Computed values

| Compound | Space group | Case | Method | Remark | Result |
|---|---|---|---|---|---|
| IGZO | #10 | (Hᵢ–Sn_Ga) defect complex, chemically ordered alloy | DFT-r2SCAN | - | binding energy Eb for Sn_Ga⁺ + Hᵢ⁺ ⇌ (Sn_Ga–Hᵢ)²⁺ (energy released on pairing) -0.46 eV |
| m-hafnium oxide | - | (Nb_Hf–C_O) defect complex | PBE0 | C_O–Nb_Hf(+5) may not be converged | binding energy Eb for C_O⁴⁺ + Nb_Hf⁺ ⇌ (C_O–Nb_Hf)⁵⁺ (energy released on pairing) -0.70 eV |
| wurtzite zinc oxide | - | (Liᵢ–Na_Zn) defect complex | PBE0 | a level of Na_Zn may be missing | binding energy Eb for Na_Zn⁻ + Liᵢ⁺ ⇌ (Na_Zn–Liᵢ)⁰ (energy released on pairing) 0.66 eV |
| m-zirconia | - | (V_Zr–Ge_Zr) defect complex | PBE0 | the host may rearrange around Ge_Zr–v_Zr(-2); the host may rearrange around v_Zr(-2); v_Zr can rearrange into a lower defect | binding energy Eb for Ge_Zr⁰ + V_Zr²⁻ ⇌ (Ge_Zr–V_Zr)²⁻ (energy released on pairing) 0.98 eV |
| diamond cubic Si | Fd-3m | Bi on Si's site next to P on Si's site | DFT-HSE06 | - | binding energy Eb for p-type limit, EF = Ev (energy released on pairing) -0.48 eV; binding energy Eb for EF = Ev + Eg/2 (energy released on pairing) -0.48 eV; binding energy Eb for n-type limit, EF = Ec (energy released on pairing) 0.55 eV; binding energy Eb for neutral defects (energy released on pairing) 0.55 eV |
| beta-silicon nitride | #176 | (P_Si–C_Si) defect complex | DFT-HSE06 | C_Si–P_Si(-5) can rearrange into a lower defect; C_Si–P_Si(-5) has rearranged away from the named sites; the host may rearrange around C_Si–P_Si(-5); C_Si–P_Si(-5) may not be converged; some electrons of C_Si–P_Si(-5) may be the host's own; some electrons of P_Si(-3) may be the host's own | binding energy Eb for C_Si²⁻ + P_Si³⁻ ⇌ (C_Si–P_Si)⁵⁻ (energy released on pairing) 0.25 eV |
| 4H-silicon carbide | - | (N_C–Cl_C) defect complex | DFT-HSE06 | - | binding energy Eb for EF = Ev + Eg/2 (energy released on pairing) -0.77 eV; binding energy Eb for n-type limit, EF = Ec (energy released on pairing) 0.64 eV; binding energy Eb for neutral defects (energy released on pairing) 0.89 eV |
| cubic gallium arsenide | - | (V_As–Be_Ga) defect complex | DFT-r2SCAN | the host may rearrange around Be_Ga–v_As(-2); v_As can rearrange into a lower defect | binding energy Eb for Be_Ga⁻ + V_As⁻ ⇌ (Be_Ga–V_As)²⁻ (energy released on pairing) -0.07 eV |
| w-aluminum nitride | - | (Y_Al–C_N) defect complex | DFT-r2SCAN | - | binding energy Eb for C_N³⁺ + Y_Al⁰ ⇌ (C_N–Y_Al)³⁺ (energy released on pairing) 1.50 eV; binding energy Eb for C_N⁰ + Y_Al⁰ ⇌ (C_N–Y_Al)⁰ (energy released on pairing) 0.62 eV; binding energy Eb for C_N⁻ + Y_Al⁰ ⇌ (C_N–Y_Al)⁻ (energy released on pairing) -0.16 eV |
| alpha-gallium nitride | - | (Nᵢ–Ge_Ga) defect complex | DFT-r2SCAN | - | binding energy Eb for Ge_Ga⁺ + Nᵢ⁺ ⇌ (Ge_Ga–Nᵢ)²⁺ (energy released on pairing) -0.65 eV; binding energy Eb for Ge_Ga⁺ + Nᵢ⁰ ⇌ (Ge_Ga–Nᵢ)⁺ (energy released on pairing) 0.18 eV; binding energy Eb for Ge_Ga⁺ + Nᵢ⁻ ⇌ (Ge_Ga–Nᵢ)⁰ (energy released on pairing) 0.94 eV |
| HZO | #7 | (Mg_Hf–Mg_Hf) defect complex, chemically ordered alloy | DFT-r2SCAN | the host may rearrange around Mg_Hf–Mg_Hf(0); the host may rearrange around Mg_Hf(0) | binding energy Eb for Mg_Hf⁰ + Mg_Hf⁰ ⇌ (Mg_Hf–Mg_Hf)⁰ (energy released on pairing) 1.88 eV |
| monoclinic gallium oxide | - | (Hᵢ–V_Ga) defect complex | DFT-HSE06 | v_Ga–H_i(+2) can rearrange into a lower defect; the host may rearrange around v_Ga–H_i(+2); v_Ga–H_i can rearrange into a lower defect; v_Ga(+2) can rearrange into a lower defect; the host may rearrange around v_Ga(+2); v_Ga can rearrange into a lower defect | binding energy Eb for Fermi level at the host's own trapped hole's level (energy released on pairing) 1.04 eV |
| zinc-blende gallium antimonide | #216 | (V_Sb–Si_Sb) defect complex | DFT-HSE06 | Si_Sb–v_Sb(-2) can rearrange into a lower defect; the host may rearrange around Si_Sb–v_Sb(-2); Si_Sb–v_Sb can rearrange into a lower defect; v_Sb(-1) can rearrange into a lower defect; v_Sb can rearrange into a lower defect | binding energy Eb for n-type limit, EF = Ec (energy released on pairing) -0.04 eV |
| cubic boron arsenide | - | (Hᵢ–V_As) defect complex | DFT-HSE06 | v_As–H_i can rearrange into a lower defect; v_As(+1) can rearrange into a lower defect | binding energy Eb for V_As⁺ + Hᵢ⁰ ⇌ (V_As–Hᵢ)⁺ (energy released on pairing) 3.43 eV |
| α-alumina | - | (Hᵢ–Hf_Al) defect complex | DFT-r2SCAN | - | binding energy Eb for Hf_Al⁺ + Hᵢ⁺ ⇌ (Hf_Al–Hᵢ)²⁺ (energy released on pairing) -0.33 eV; binding energy Eb for Hf_Al⁺ + Hᵢ⁻ ⇌ (Hf_Al–Hᵢ)⁰ (energy released on pairing) 2.21 eV; binding energy Eb for Hf_Al⁰ + Hᵢ⁻ ⇌ (Hf_Al–Hᵢ)⁻ (energy released on pairing) 1.37 eV; binding energy Eb for Hf_Al⁻ + Hᵢ⁻ ⇌ (Hf_Al–Hᵢ)²⁻ (energy released on pairing) 0.83 eV |
| bixbyite indium oxide | - | (Oᵢ–Hf_In) defect complex | DFT-HSE06 | - | binding energy Eb for Fermi level at the host's own trapped hole's level (energy released on pairing) -0.63 eV; binding energy Eb for EF = Ev + Eg/2 (energy released on pairing) 0.64 eV; binding energy Eb for n-type limit, EF = Ec (energy released on pairing) 1.43 eV; binding energy Eb for neutral defects (energy released on pairing) 0.85 eV |
| α-quartz silica | #154 | (Naᵢ–C_O) defect complex | DFT-HSE06 | - | binding energy Eb for EF = Ev + Eg/2 (energy released on pairing) 0.33 eV; binding energy Eb for neutral defects (energy released on pairing) 3.83 eV |
| rutile germanium dioxide | - | (V_O–V_Ge) defect complex | DFT-HSE06 | v_Ge–v_O can rearrange into a lower defect; v_Ge(-4) may not be converged; v_Ge can rearrange into a lower defect | binding energy Eb for V_Ge⁴⁻ + V_O²⁺ ⇌ (V_Ge–V_O)²⁻ (energy released on pairing) 4.53 eV |
| zinc-blende gallium phosphide | - | (V_P–O_P) defect complex | DFT-r2SCAN | the host may rearrange around O_P–v_P(0); O_P–v_P can rearrange into a lower defect; v_P can rearrange into a lower defect | binding energy Eb for O_P⁺ + V_P⁻ ⇌ (O_P–V_P)⁰ (energy released on pairing) 1.17 eV |
| 2H-MoS2 | P63/mmc | F on S's site next to O on S's site | DFT-HSE06 | - | binding energy Eb for p-type limit, EF = Ev (energy released on pairing) 0.31 eV; binding energy Eb for EF = Ev + Eg/2 (energy released on pairing) 0.32 eV; binding energy Eb for n-type limit, EF = Ec (energy released on pairing) 0.28 eV; binding energy Eb for neutral defects (energy released on pairing) 0.32 eV |
| hexagonal La2O3 | P-3m1 | Al on La's site next to N on O's site | DFT-r2SCAN | the host may rearrange around N_O(+2) | binding energy Eb for Al_La⁰ + N_O²⁺ ⇌ (Al_La–N_O)²⁺ (energy released on pairing) 0.98 eV |
| sinoite (disilicon dinitride oxide) | - | (V_N–B_Si) defect complex | PBE0 | B_Si–v_N(+2) can rearrange into a lower defect; B_Si–v_N can rearrange into a lower defect; v_N can rearrange into a lower defect | binding energy Eb for B_Si⁺ + V_N⁺ ⇌ (B_Si–V_N)²⁺ (energy released on pairing) 3.75 eV |